Calculated properties

We ran PET-OMat-S (machine-learned potential) on a neutral N interstitial in YGaAl4N6 [Cm] (36-atom cell, from the pure elements) and found that its defect formation energy is 2.95 eV.
We ran PBE+D3(BJ) on a 2D form of Mo2ZrO8 [P-3m1] (number of layers: 1) and found that its electron affinity is 5.57 eV.
We ran DFT (LDA) on the (001) face of CrYO3 [Pnma] (t_film = 5.2 Å) (remark: not the ground state) and found that its electron affinity is 3.93 eV.
When a 2D form of GeSb2Se2Te2 [R3m] (number of layers: 1) is calculated with LDA+SOC (remark: doubtful), the work function is 4.62 eV.
Measurements on KF (Fm-3m) find an ionisation energy of 10.44 eV (photoelectric threshold). We ran DFT (LDA) on the (110) face of KF [Fm-3m] (t_film = 9.4 Å) and found that its ionization energy is 5.90 eV.
We ran HSEsol on a 2D form of GaInSe2 [P6_3mc] (thickness of 2 layers) (remark: doubtful) and found that its ionization energy is 5.93 eV.
Measurements on bulk ZnSe (zincblende, F-43m) find a band gap of 2.82 eV (direct). When the (110) face of sphalerite ZnSe (t_film = 10.0 Å) is calculated with HSE06@PBE, the theoretical smallest direct gap is 2.756 eV.
When Ti4Ge2Ni3Si3 [C2] is calculated with DFT-PBEsol (remark: doubtful: the cell and its end members may not have kept one structure), the energy of mixing from Ti2GeSi3 and Ti2GeNi3 in the C2 structure is 103.8 meV/atom.
When the (110) face of zinc-blende SiGe (film thickness: 21.8 Å, termination: H) is calculated with HSE06@PBE, the electron affinity is 3.38 eV.
When ZnCdSeS [I2_12_12_1] is calculated with DFT-PBEsol, the mean distance from Se to its 4 nearest neighbours is 2.536 Å.
When a 2D form of tolbachite (CuCl2) [C2/m] (thickness of 3 layers) is calculated with LDA (VWN), the theoretical band gap is 0.00 eV.
We ran DFT-PBEsol on a neutral In vacancy defect in GaIn3N4 [P-43m] (calculated in a cell of 32 atoms) and found that its net spin moment of the cell is 3 μB and its largest spin moment on one atom is 0.419 μB.
When the (110) surface of Rb2ClI [P4/mmm] (5.8 Å film) is calculated with revPBE+D3(BJ), the surface energy is 0.32 J/m2.
When In3Al2GaZn3O12 [Cm] is calculated with DFT-PBEsol, the mean distance from Ga to its 5 nearest neighbours is 1.949 Å and the mean distance from Al to its 5 nearest neighbours is 1.876 Å.
When MgGeTi2O6 [R3] is calculated with SevenNet-0 (machine-learned potential) (remark: doubtful: the cell and its end members may not have kept one structure), the energy of mixing from MgTiO3 and GeTiO3 in the R-3 structure is 103.5 meV/atom.
When InSc4N5 [I4/mmm] is calculated with PET-OMat-S (machine-learned potential), the elastic constant C44 is 135.5 GPa, the Poisson's ratio (Hill average) is 0.216, the longitudinal speed of sound in a polycrystal is 8.354 km/s, the transverse speed of sound in a polycrystal is 5.030 km/s and the elastic Debye temperature is 726.4 K.